Simulation summary

| compound | space group | case | functional | remark | result |
|---|---|---|---|---|---|
| Hf5Ge3 | P6_3/mcm | (10-11) face, outermost layer a half layer of Hf, subsurface Ge | r2SCAN | - | perpendicular relaxation of the outermost hafnium atoms away from the slab's central plane -0.28 Å |
| Sr2MgTeO6 | C2/m | magnesium vacancy, in the growth environment that most promotes this defect | r2SCAN with HSE06 band edges | - | E_form at the VBM (q = +2) 2.21 eV; E_form at the VBM (q = -1) 4.54 eV; E_form at the VBM (q = -2) 5.84 eV |
| CuSbS3 | R-3 | interstitial Cu, in the growth that favours it most | r2SCAN+rVV10 with HSE06 band edges | further charges may be stable | defect formation energy at mid-gap 0.04 eV |
| ScGa2 | Imma | (011) face, outermost layer Ga, subsurface ScGa | r2SCAN | - | work function 4.49 eV |
| Ca3CrN3 | Cmcm | (110) face, outermost layer Ca, subsurface N and Ca | r2SCAN | - | local magnetic moment of the topmost Cr atoms 0.02 μ_B |
| Zr5CuBi3 | P6_3/mcm | (11-20) face, outermost layer Zr, subsurface 2 Bi | r2SCAN | - | perpendicular relaxation of the outermost zirconium atoms away from the slab's central plane -0.47 Å |
| 4H-silicon carbide | - | sulfur dopant on a carbon site paired with a phosphorus dopant on a carbon site | r2SCAN | - | pairing energy for (P_C–S_C)^••• from P_C^• + S_C^•• (positive = bound) -0.93 eV; pairing energy for (P_C–S_C)^•• from P_C^• + S_C^• (positive = bound) -0.52 eV; pairing energy for (P_C–S_C)^• from P_C^• + S_C^× (positive = bound) -0.15 eV |
| CuAlS2 (copper aluminum sulfide) | P-4m2 | fluorine dopant on a sulfur site, in the growth environment that most promotes this defect | r2SCAN with HSE06 band edges | - | E_form at the VBM (q = +1) 0.83 eV; E_form at the VBM (q = -1) 4.25 eV; E_form at the VBM (q = -2) 7.50 eV; E_form at the VBM (q = -3) 10.71 eV |